DFT results

DFT-r2SCAN predicts that Ta3Al2C (P4132) has a lightness in the CIE L*a*b* color space of 78, an a* (CIELAB colour) of 1, a b* (CIELAB color) of 4 and a chroma (C*ab) of 4. DFT-r2SCAN predicts that Pr4Si3S12 (R3c) (remark: 4f levels left out) has a computed smallest direct band-gap energy Eg,dir of 2.42 eV. r2SCAN+U predicts that FeV2O6 (P1) has an effective hole mass along a direction tilted 13° from the c axis of 4.2 mₑ, a hole effective mass at 11° from the normal to the bc plane of 6.4 mₑ and an effective mass of holes at 9° to the ac-plane normal of 10 mₑ. DFT-r2SCAN gives BaIrN (P4_2/mmc) a shortest Ir–N distance of 1.89 angstrom and a shortest Ba–N distance of 2.88 angstrom.